Calculated properties

rock-salt GeC was studied in PBE+D3(BJ), where its ρ_calc equals 6.865 g/cc, its average nearest-neighbor distance ⟨d_NN⟩ equals 2.171 Å, its unit-cell edge length a equals 4.343 Å and its shortest Ge nearest-neighbor distance equals 2.171 Å.
Within GGA-PBE, a two-dimensional structure of Cu2WS2Se2 (biaxially strained in plane by -1.6%) is found to have an average nearest-neighbor distance ⟨d_NN⟩ of 2.299 Å, a vertical distance between the top and bottom atoms of 2.759 Å, a minimum distance from Se to its nearest neighbors of 2.381 Å and a distance from selenium to the furthest atom in its first coordination sphere of 2.446 Å.
Within GGA-PBEsol, trigonal NbSi7C8 (space group P3m1, No. 156) is found to have a volume of 10.8 Å³ per atom.
tetragonal Ba3TaTi2O9 (space group P4/mmm, No. 123) was studied in SevenNet-l3i5 (machine-learned potential) (remark: without LO-TO splitting), where its highest optical phonon frequency at Γ equals 587 cm⁻¹.
When MgSe (F-43m) is measured, the band gap is 4.05 eV (zinc blende, 300 K). Within HSE, zinc-blende MgSe (space group F-43m) is found to have a calculated bandgap energy of 3.65 eV.
Within PET-OMat-S (machine-learned potential), Mg3ZnO4 (space group Pm-3m) (-0.5% uniaxial strain along [110]) is found to have an E_strained − E_unstrained of 0.213 meV/atom and a uniaxial stress σ (positive in tension) of -1.363 GPa.
A sheet of NbW3S8 was studied in r²SCAN, where its density of states N(E) averaged over approximately E_F ± 0.2 eV equals 0.280 states/eV per atom.
Within LDA (VWN), trigonal Li2MnN2 (space group P-3m1, No. 164) is found to have a net magnetization of 0.59 Bohr magnetons per atom.